Crystal	Space group	Case	Method	Remark	Result
Zr2Pt2GaBi	I-42d	Si_Ga, 1 in 4	r2SCAN	-	calculated largest gap near EF 1.043 eV; calculated E_LUMO − E_HOMO 0.000 eV
Li2BrI	I-42d	(110) surface, 10.7 Å film	LDA	-	ionization energy 6.82 eV
CsCuS (100) surface	Cmcm	7.9 Å film	r2SCAN+SOC	-	ionization energy 2.70 eV
stannite Cu2HgGeS4	I-42m	B_Hg, 1 in 4	HSE06	doubtful: it includes the strain energy of another functional's geometry	substitution energy 1.94 eV
Y2TaPd9	P4/mmm	neutral B_i, 24-atom cell	WC	-	density of states N(E) averaged over approximately EF ± 0.4 eV 0.558 states/eV per atom
Nb3V8Al	P3m1	Ta_V (site 2 of 4), 1 in 24	HSE06	-	substitution energy 0.46 eV
CuAgBrCl3	P1	-	optB88-vdW	doubtful: it includes the strain energy of another functional's geometry	mixing energy relative to Ag2BrCl3 and Cu2BrCl3 in the Pm structure -0.558 meV atom⁻¹
ordered Rb0.8K0.2I	Immm	neutral K-on-Rb antisite (site 2 of 2), 30 atoms per supercell	r2SCAN	-	calculated largest gap near EF 4.449 eV; calculated E_LUMO − E_HOMO 4.449 eV
Ru3Sn7	Im-3m	Al_Sn (7-fold site), 1 in 28	PBEsol	doubtful	substitution energy 0.19 eV
In2S3 (indium sulphide)	R-3c	Cr_In, 1 in 12	N12	-	net spin magnetic moment per cell 2.994 μ_B; maximum atom-resolved spin moment 2.685 μ_B
Zn2In3	P63/mmc	neutral V_Zn, 30-atom cell, Zn-rich	PBEsol	doubtful	E_form 0.34 eV
Nb2AuC	R-3m	neutral V_Nb, 28-atom cell	HSE06	-	density of states N(E) averaged over approximately EF ± 0.4 eV 0.368 states/eV per atom
TiMo2 (110) surface	I4/mmm	11.0 Å film	r2SCAN	-	density of states N(E) averaged over approximately EF ± 0.2 eV 0.849 states/eV per atom
Be2SnSiP4	I-4	-	PBEsol	-	electron band mass 0.32 m0
C15 ytterbium dialuminide	-	Ni_Al, 1 in 16	PBEsol	-	density of states N(E) averaged over approximately EF ± 0.4 eV 3.011 states/eV per atom
MgZrN2 (101) surface	I41/amd	12.0 Å film	r2SCAN+SOC	-	surface formation energy 1.64 J/m²